When an O atom (neighbours Zn at 1.93 Å (which has 3 O), Zn at 1.94 Å (4 O), Zn at 1.98 Å (4 O), Zn at 2.00 Å (5 O); H at 2.22 Å; 2.22 Å from the defect) at an O vacancy holding two H (charge +1; as two H on metals; the missing O was bonded to 1 In and 3 Zn; nearest metals Zn at 1.8 Å, Zn at 1.9 Å, Zn at 2.1 Å, In at 2.6 Å and Ga at 3.2 Å) in amorphous In-Ga-Zn oxide (In:Ga:Zn = 1:1:4) is calculated with LAK on r2SCAN geometries (remark: a learned potential made the glass; this form is never the stable one in HSE06), the N_s↑ − N_s↓ in the atom's PAW sphere is 0.006 electrons and the p component of the local spin magnetization in the PAW sphere is 0.156 electrons.

We ran r2SCAN+rVV10//rev-vdW-DF2 on the reaction SiCl2N(CH3)2* → SiClN(CH3)2* + Cl* on Co/Si-terminated CoSi(100) (remark: the same calculation in rev-vdW-DF2 missed its lab check; the slab's lower magnetic state isn't used) and found that its E_TS − E_IS, with the adsorbed reactant as initial state is 0.54 eV.

We ran DD-r2SCAN on Au at an interstitial site in β-Si₃N₄ (lowest-energy configuration for each charge state) (remark: not checked against measurements) and found that its algebraically smallest eigenvalue of P_ij, the elastic dipole tensor, in the +1 charge state with E_F at the valence-band edge (positive if the crystal expands) is 3.3 eV, its intermediate principal component of the defect elastic dipole in charge state +1, Fermi energy at the valence-band maximum, positive for a defect that expands the host is 10.0 eV and its elastic dipole tensor, max. principal value (q = +1, E_F at VBM, > 0 for expansion) is 10.0 eV.

We ran rev-vdW-DF2 on CH₂CH(CH₂)O(a) → CH₂CHCH₂(a) + O(a) on the Mo(110) facet (remark: this method missed its lab check) and found that its E_TS − E_IS, with the adsorbed reactant as initial state is 0.08 eV.

When the Ru monomer on Ta(110) with a quarter of the first-layer atoms replaced by Pt is calculated with r2SCAN+rVV10 (remark: not checked against measurements; the added element's arrangement is assumed), the ΔE_hop, easy direction is 1.121 eV and the exchange diffusion barrier with a surface atom is 0.873 eV.

When C on Sb's site in rhombohedral Sb2Te3 (R-3m) (with the pure elements as reservoirs) is calculated with r2SCAN+rVV10 with HSE06 band edges (remark: an unsure finite-size correction; not checked against measurements), the formation energy for E_F in the middle of the band gap is 4.26 eV and the most stable charge state with the Fermi level at midgap is 0.00 e.

When the etch step *NbCl2 + *Cl → NbCl3(g) (the Nb is an adatom, and takes Cl from the terrace) on Nb(110) at a terrace loading of 3.3 Cl/nm² (surface unit cell of 1.23 nm²) is calculated with r2SCAN+rVV10 (remark: not checked against measurements; the open-shell product is less sure), the max_(i<j) (E_j − E_i) along the reaction path, including desorption is 5.67 eV.

We ran rev-vdW-DF2//r2SCAN+rVV10 on the reaction [C2H3O2]* + Ru(C6H6)(chd) → [C2H3O2]Ru(C6H6)* + chd (Ru(C6H6)(chd) = (benzene)(1,3-cyclohexadiene)ruthenium) at a full inhibitor layer of acetic acid (bound by AcOH → C2H3O2* + ½ H2; 7.6 per nm²) on clean Ru(0001) (1.57 nm² surface unit cell) (remark: not checked against measurements; from a constrained structure, not a true saddle; the true top may be higher) and found that its apparent barrier (transition state vs. separated reactants) is 2.86 eV and its activation energy E_a referenced to the adsorbed state is 3.21 eV.